Calculated properties

Lu5Mn6Co13 (R-3m) by DFT-PBE => unit cell dimension a 4.883 Å, length of lattice vector c 48.25 Å
Hf2ZrNb3N6 (P3m1) by DFT (LDA) => heat of formation -1.8 eV atom⁻¹
As1 Br1 Sn1 (P3m1) by rVV10 => volume per atom 29 Å3/atom
Zn5S3Se2 (R3m), at 3 GPa by hybrid DFT (HSE06) => computed band gap 2.9 eV
Cd1 Te3 Zn2 (C2221), +2.25% biaxial strain in the (100) plane by revPBE+D3 => volume per atom 31 Å3/atom
Hf1 La1 Li1 O6 Ti1 (F-43m) by SevenNet-l3i5 (machine-learned potential) => volume per atom 13 Å3/atom
LaSb3O8 (Cm) by DFT-PBEsol => effective mass of electrons 1.44 mₑ
Pt1 S4 Zr1 (P2/m), -3% biaxial strain in the (100) plane, other dimensions held by HSE06@PBE => computed direct gap Eg,dir 1.454 eV
ordered CdS0.25Se0.75 (R3m) by r2SCAN+D3(BJ)+SOC => volume per atom 27 Å3/atom
Se4 Ta1 W1 (P-3m1), +1.6% uniaxial strain along [1-100] by PBE+D3(BJ) => average transverse strain -0.279 %
MoSSe, sheet, +2% biaxial strain in its plane by DFT-PBE => average nearest-neighbor distance 2.474 Å, thickness between the outermost atoms 3.191 Å, smallest first-neighbour distance of sulfur 2.437 Å, maximum first-shell S–neighbour separation r_max 2.437 Å
HfZrSe4 (P4/nbm) by MACE-MPA-0 (machine-learned potential) => volume per atom 24 Å3/atom
hcp elemental silver (P63/mmc), -1.2% biaxial strain in the (10-10) plane by SCC-DFTB (tight binding) => lowest ω_opt(Γ) (< 0 if imaginary) 38.99 cm^-1
ThO2 (Fm-3m), -1% biaxial strain in the (001) plane by r2SCANh+SOC => computed direct gap Eg,dir 5.883 eV; vs experimental value: unstrained ThO2 (Fm-3m): band gap = 5.75 eV
Ag5In3Sb4 (Pmm2) by DFT-PBEsol => average DOS within approximately ±0.4 eV of the Fermi level 0.379 states/eV per atom
Hg1 K2 O2 (I4/mmm), +1% uniaxial strain along [110], other dimensions held by DFT-PBEsol => lowest ω_opt(Γ) (< 0 if imaginary) 80.22 cm^-1, relative permittivity εr (electronic contribution, averaged over directions) 3.147, long-wavelength refractive index n∞ averaged over polarisation directions 1.774